Calculated properties

crystal & symmetry & case & functional & remark & result \\
\hline
L12 VCo$_3$ & - & Hf$_{\mathrm{V}}$ center, 12.5% Hf-doped & r2SCAN+SOC & - & density of states within about 0.4 eV of the Fermi level 0.842 states/eV per atom \\
Ba$_8$Au$_5$Ag & I$\bar{4}$, tetragonal & Ag$_{\mathrm{Au}}^{×}$ center (site 1 of 2), 28 atoms per supercell & r2SCAN+SOC & - & density of states within about 0.4 eV of the Fermi level 0.772 states/eV per atom \\
Sc$_2$SiS & Cmcm, orthorhombic & Si$_{\mathrm{i}}^{×}$ center, 32 atoms per supercell & HSE06 & - & density of states within about 0.4 eV of the Fermi level 0.365 states/eV per atom \\
YRhInGa$_4$ & P4/mmm, tetragonal & - & SCAN+rVV10 & - & density of states within about 0.4 eV of the Fermi level 0.275 states/eV per atom \\
U3As4 & I-43d & Nb substituting for U, 1 in 12 & PBEsol+D3(BJ) & - & density of states within about 0.4 eV of the Fermi level 1.980 states/eV per atom; spin polarisation near the Fermi level 70.25 %; net spin moment of the cell 21.39 μB; largest spin moment on one atom 1.757 μB \\
Ru$_6$IrAg & P4/mmm, tetragonal & - & HSE06 & - & density of states within about 0.4 eV of the Fermi level 0.869 states/eV per atom \\
Hf$_2$Mn$_3$Ga & R$\bar{3}$m, rhombohedral & Zr$_{\mathrm{Hf}}$ center, substitution level 1/8 & LDA & - & density of states within about 0.4 eV of the Fermi level 1.192 states/eV per atom \\
Y$_4$AsSe$_3$ & Pm$\bar{3}$m, cubic & Te$_{\mathrm{Se}}$ center, substitution level 1/12 & r2SCAN & - & density of states within about 0.4 eV of the Fermi level 0.434 states/eV per atom \\
purple plague (AuAl$_2$) & - & - & sX-LDA & - & density of states within about 0.4 eV of the Fermi level 0.263 states/eV per atom \\
1T-titanium disulfide & P$\bar{3}$m1, trigonal & Lu$_{\mathrm{Ti}}$ center, substitution level 1/9 & rVV10 & - & density of states within about 0.4 eV of the Fermi level 0.205 states/eV per atom \\
ScPdCu$_4$ & F$\bar{4}$3m, cubic & - & HSE06 & - & density of states within about 0.4 eV of the Fermi level 0.440 states/eV per atom \\
AlB$_3$PAs$_3$ & Pm, monoclinic & V$_{\mathrm{As}}^{×}$ center (site 2 of 3), 32 atoms per supercell & PBEsol & - & density of states within about 0.4 eV of the Fermi level 0.119 states/eV per atom \\
Ba$_2$Mg$_4$Sn$_3$Sb & P$\bar{4}$m2, tetragonal & Ar$_{\mathrm{i}}^{×}$ center, 30 atoms per supercell & HSE06 & doubtful & density of states within about 0.4 eV of the Fermi level 0.197 states/eV per atom \\
Ti3AlC & R-3m & - & r2SCAN+D3(BJ) & - & density of states within about 0.4 eV of the Fermi level 0.633 states/eV per atom \\
MgAgZn2Se4 & I-42m & - & HSE06 & - & density of states within about 0.4 eV of the Fermi level 0.439 states/eV per atom \\
NiZnGa & P42/mmc & - & MS-PBEl & - & density of states within about 0.4 eV of the Fermi level 0.368 states/eV per atom \\
YPdAu$_4$ & R3m, rhombohedral & In$_{\mathrm{Au}}$ center (6-fold site), substitution level 1/16 & v2-sregTM & - & density of states within about 0.4 eV of the Fermi level 0.433 states/eV per atom \\
Ti$_4$SiN$_2$ & Cmcm, orthorhombic & O$_{\mathrm{N}}$ center, substitution level 1/12 & PBEsol & - & density of states within about 0.4 eV of the Fermi level 0.517 states/eV per atom \\
Nb$_4$N$_5$ & I4/m, tetragonal & Hf$_{\mathrm{Nb}}$ center, 25% Hf-doped & LAK & - & density of states within about 0.4 eV of the Fermi level 0.188 states/eV per atom \\
Y$_3$Rh$_3$In$_2$ & P6$_3$/mcm, hexagonal & In$_{\mathrm{Rh}}^{×}$ center, 32 atoms per supercell & OFR2 & - & density of states within about 0.4 eV of the Fermi level 0.645 states/eV per atom \\
MnFePd3Ni3 & P4mm & - & rMS-RPBEl & - & density of states within about 0.4 eV of the Fermi level 0.572 states/eV per atom; spin polarisation near the Fermi level -37.18 %; largest spin moment on one atom 3.895 μB \\
Ba$_6$RhSb$_2$ & P31m, trigonal & V$_{\mathrm{Ba}}^{×}$ center (12-fold site), 27 atoms per supercell & HSE12s & - & density of states within about 0.4 eV of the Fermi level 0.654 states/eV per atom \\
NiAs-type aluminum arsenide & - & O$_{\mathrm{As}}$ center, substitution level 1/18 & HISS & - & density of states within about 0.4 eV of the Fermi level 0.070 states/eV per atom \\
Ta$_2$Co$_3$Al$_3$ & P$\bar{4}$m2, tetragonal & Pt$_{\mathrm{Co}}$ center (next to 4 Al, 4 Co and 4 Ta), substitution level 1/12 & r2SCAN & - & density of states within about 0.4 eV of the Fermi level 0.635 states/eV per atom; spin polarisation near the Fermi level -25.90 %; net spin moment of the cell 17.22 μB; largest spin moment on one atom 1.600 μB \\
NiCuAl3 & P3m1 & - & r2SCAN & - & density of states within about 0.4 eV of the Fermi level 0.191 states/eV per atom \\
CoRh$_2$Se$_2$S$_2$ & Imma, orthorhombic & - & BLYP & - & density of states within about 0.4 eV of the Fermi level 0.658 states/eV per atom \\
NbVS5 & P21/m & - & rVV10 & - & density of states within about 0.4 eV of the Fermi level 0.441 states/eV per atom; shear modulus (Hill average) 29.59 GPa; Young's modulus (Hill average) 72.42 GPa; Poisson's ratio (Hill average) 0.224 \\
TiMo$_2$ & Fd$\bar{3}$m, cubic & - & HSEsol & - & density of states within about 0.4 eV of the Fermi level 0.424 states/eV per atom \\
Mg$_9$LaSc$_2$ & C2/m, monoclinic & Zr$_{\mathrm{Sc}}$ center, substitution level 1/6 & PBEsol & - & density of states within about 0.4 eV of the Fermi level 0.922 states/eV per atom \\
AuCu$_2$Zn & I4/mmm, tetragonal & Ga$_{\mathrm{Au}}$ center, substitution level 1/8 & r2SCAN & - & density of states within about 0.4 eV of the Fermi level 0.283 states/eV per atom \\
Rb$_2$OsF$_6$ & Fm$\bar{3}$m, cubic & - & r2SCAN+D3(BJ)-ATM & doubtful: the run may have ended in a false, metastable or unconverged electronic or spin state & density of states within about 0.4 eV of the Fermi level 0.465 states/eV per atom \\
WAl$_5$ & P6$_3$22, hexagonal & Lu$_{\mathrm{W}}$ center, substitution level 1/8 & HSE06 & - & density of states within about 0.4 eV of the Fermi level 0.185 states/eV per atom \\